With DFT-PBEsol, we obtain for Au at the Pt position in PtCoO2 [R-3m, No. 166] (1-in-7 replacement) a substitution energy of 0.87 eV.

Calculations on La2CoPtO6 [P2_1/c, No. 14] with DFT (r2SCAN) yield an elastic Debye temperature of 354.2 K.

With MACE-MPA-0 (machine-learned potential), we obtain for Ni at the Cu position in HfPt6Cu [P4/mmm, No. 123] (1-in-4 replacement) a substitution energy of 0.29 eV.

Calculations on Sn5GeSi6C4 [Fmm2] with hybrid DFT (HSE06) yield a calculated band gap of 0.00 eV.

Calculations on the (110) surface of Sc2CoAs [Amm2] (7.8 Å film) with DFT (r2SCAN) yield a surface energy of 1.23 J/m2.

Calculations on a (0 1 0) slab of Sc6GeS5 [C2/m, No. 12] (5.5 Å thick film) with hybrid DFT (HSE06) (remark: doubtful: it includes the strain energy of another functional's geometry) yield a surface energy of 1.05 J/m2.

Calculations on CuAgAl2Te4 [I-4, No. 82] with PBE0 yield a calculated band gap of 2.71 eV.

With DFT (r2SCAN), we obtain for ScZrRuFe [F-43m] (remark: doubtful: it includes the strain energy of another functional's geometry) a formation energy of -0.31 eV/atom.

With TASK, we obtain for a neutral Br vacancy (site 2 of 2) in NaLi2BiBr6 [R3, No. 146] (calculated in a cell of 40 atoms) (remark: doubtful) a calculated widest gap near the Fermi level of 2.206 eV.

Calculations on the (100) surface of FrNa2P [Pmmn] (5.0 Å film) with r2SCAN+D4 yield an ionization potential of 2.26 eV.

With MS-PBEl, we obtain for a (1 1 0) slab of Cs2LiFeCl6 [Fm-3m, No. 225] (14.1 Å thick film) (remark: not the ground state) an electron affinity of 5.36 eV.

Calculations on a (0 0 1) slab of Co2Ag2Cu [C2/m, No. 12] (11.0 Å thick film) with DFT-PBEsol yield a work function of 4.50 eV.

Calculations on a (100) film of VZnGa2 (about 9 Å thick, with Nb for the outermost V) with hybrid DFT (HSE06) (remark: doubtful) yield a work function of 4.41 eV.

With DFT (r2SCAN), we obtain for a (1 1 0) slab of TiTa2NbC4 [P4mm, No. 99] (8.8 Å thick film) a surface energy of 1.63 J/m2.

With PBEsol+DMFT, we obtain for ScHfCoZn [P4mm] a largest lasting moment of a d shell in the paramagnet of 0.346 μB and a largest instantaneous moment of a d shell of 1.449 μB.

Calculations on Se substituting for O (site 1 of 2) in CrO2F2 [P21/c] (1 in 16) with vdW-DF-cx (remark: doubtful: it includes the strain energy of another functional's geometry) yield a substitution energy of 2.35 eV.

With DFT-PBEsol, we obtain for Sr at the Ta position (7-fold site) in Ta3B4 [Immm, No. 71] (1-in-15 replacement) a substitution energy of 5.31 eV.

With rVV10, we obtain for ZrTaSe2Te2 [P-3m1] an elastic constant C33 of 49.38 GPa, an elastic constant C44 of 14.93 GPa and a Poisson's ratio (Hill average) of 0.230.

With vdW-DF-cx, we obtain for Co2Pd3Si10 [Immm] a density of states within about 0.4 eV of the Fermi level of 0.224 states/eV per atom.

Calculations on KTiS2 [R-3m, No. 166] with MS0 yield a density of states within about 0.4 eV of the Fermi level of 0.599 states/eV per atom.

With GAM, we obtain for ZnAlGaSe4 [Imma] a bulk modulus of 53 GPa.

With DFT (r2SCAN), we obtain for CaF2 [Fm-3m] a median energy of the optical transitions of 13.17 eV.

With PET-OMat-S (machine-learned potential), we obtain for PtCo8 [I4/mmm, No. 139] a formation energy of -0.01 eV/atom.

Calculations on Sb at the As position in TeAsI [C2/m, No. 12] (1-in-12 replacement) with DFT (LDA) yield a calculated widest gap near the Fermi level of 0.459 eV and a calculated gap between filled and empty levels of 0.459 eV.